Computed values

We ran SOGGA on TaCs₂Br₆ [Fm3̄m] and found that its DOS near EF (about ±0.2 eV) is 1.104 states/eV per atom.
We ran LDA on the (101) surface plane of Ag₃Te₂ [P4̄2₁m] (8.3 Å film) and found that its DOS near EF (about ±0.2 eV) is 0.564 states/eV per atom.
We ran r²SCAN on the (110) surface plane of ZnCuHf₄ [P4/mmm] (8.9 Å film) and found that its DOS near EF (about ±0.2 eV) is 0.963 states/eV per atom.
When the (100) surface of Sc2Ru3Al [Cmmm] (8.7 Å film) is calculated with HSE (remark: doubtful), the DOS near EF (about ±0.2 eV) is 0.418 states/eV per atom.
We ran HSE on the (110) surface plane of GaPdRh [I4mm] (12.3 Å film) and found that its DOS near EF (about ±0.2 eV) is 0.391 states/eV per atom.
We ran r²SCAN on the (101) surface plane of PtMg₂ [I4/mcm] (6.3 Å film) (remark: doubtful) and found that its DOS near EF (about ±0.2 eV) is 0.383 states/eV per atom.
When the (0001) surface plane of Pd₆La₂B [P3̄m1] (5.3 Å film) is calculated with GGA-PBEsol, the DOS near EF (about ±0.2 eV) is 0.345 states/eV per atom.
We ran HSE12+SOC on the (110) surface plane of RhTa₄ [I4/m] (15.1 Å film) and found that its DOS near EF (about ±0.2 eV) is 0.651 states/eV per atom.
We ran r²SCAN on a (100) surface slab of Co₅Ta₄ (about 12 Å thick ({110} on the underlying cubic axes), with Ru for the outermost Co) and found that its DOS near EF (about ±0.2 eV) is 0.825 states/eV per atom.
We ran HSE on the (100) surface plane of RuNb₃ [Immm] (9.6 Å film) and found that its DOS near EF (about ±0.2 eV) is 0.695 states/eV per atom.
We ran GGA-PBEsol on the (112̄0) surface plane of Ni₂IrSb₆ [P3̄1m] (6.6 Å film) and found that its DOS near EF (about ±0.2 eV) is 0.601 states/eV per atom.
When the (010) surface plane of BiSn₃In [P2₁/m] (6.0 Å film) is calculated with MS-PBEl, the DOS near EF (about ±0.2 eV) is 0.433 states/eV per atom.
We ran r2SCAN+SOC on the (101̄0) surface plane of CuAu₂Y₃Mg₃ [P6̄2m] (6.5 Å film) and found that its DOS near EF (about ±0.2 eV) is 0.795 states/eV per atom.
We ran HSE on tetragonal antiperovskite Cr₃NAs and found that its DOS near EF (about ±0.2 eV) is 0.374 states/eV per atom, its spin polarisation in the vicinity of the Fermi level is 59.75 % and its highest spin moment of any atom is 2.985 Bohr magnetons.
We ran HSE on the (110) surface plane of Ga₂YLa [P4/mmm] (15.3 Å film) and found that its DOS near EF (about ±0.2 eV) is 0.396 states/eV per atom.
We ran HSE on the (101) surface plane of Zn₄Cu₄Ca [I4/m] (15.1 Å film) and found that its DOS near EF (about ±0.2 eV) is 0.325 states/eV per atom.
When the (001) surface plane of ZnCuPd₃ [Cmcm] (6.1 Å film) is calculated with HSE, the DOS near EF (about ±0.2 eV) is 0.219 states/eV per atom.
We ran HISS on Ag₈Y [I4/mmm] and found that its DOS near EF (about ±0.2 eV) is 0.310 states/eV per atom.
We ran GGA-PBEsol on Nb2Ni [I4/mcm] and found that its DOS near EF (about ±0.2 eV) is 1.178 states/eV per atom, its G_VRH is 65.42 GPa, its Young's modulus (Voigt–Reuss–Hill average) is 177.7 GPa, its elastic constant C11 is 297.5 GPa, its elastic constant C12 is 180.9 GPa and its elastic constant C13 is 146.0 GPa.
When a (100) surface slab of Al₈Ru (about 13 Å thick ({110} on the underlying cubic axes), with Ga for the outermost Al) is calculated with GGA-PBEsol, the DOS near EF (about ±0.2 eV) is 0.428 states/eV per atom.
When the (110) surface plane of Rh₂TaMg [P4/mmm] (4.3 Å film) is calculated with r²SCAN, the DOS near EF (about ±0.2 eV) is 0.759 states/eV per atom.
When the (100) surface plane of Sn₂Ag₄Au₃ [C2/m] (8.9 Å film) is calculated with GGA-PBEsol (remark: doubtful), the DOS near EF (about ±0.2 eV) is 0.333 states/eV per atom.
We ran GGA-PBEsol on the (101̄0) surface plane of CrAg₂O₂ [P3̄m1] (10.1 Å film) and found that its DOS near EF (about ±0.2 eV) is 0.309 states/eV per atom, its spin polarisation in the vicinity of the Fermi level is 72.77 % and its highest spin moment of any atom is 2.357 Bohr magnetons.
When Al₅Ga [P6̄m2] is calculated with r²SCAN (remark: doubtful), the DOS near EF (about ±0.2 eV) is 0.348 states/eV per atom.